First-principles data

PBEsol ΔSCF on r2SCAN+rVV10 geometries gives an O atom (in C2H6GaO; bonded to H and Ga; accepting an H bond from O) of the adsorbed product of the step O-GaEt2* + H2O → O-GaEt(OH)* + C2H6 (earlier: GaEt3 binds at O-H and loses Et as C2H6) on SiO₂(101) (α-cristobalite, single SiOH: 4.9 nm⁻²) (0.61 nm⁻² coverage) (remark: its lab check passed, but had no case like this; the product may have lower forms) a core-level O 1s binding energy (from the vacuum level of the adsorbate-free surface, calibrated to one measured line) of 537.68 eV and a core-level O 1s binding-energy shift (relative to the substrate's own line) of -0.26 eV.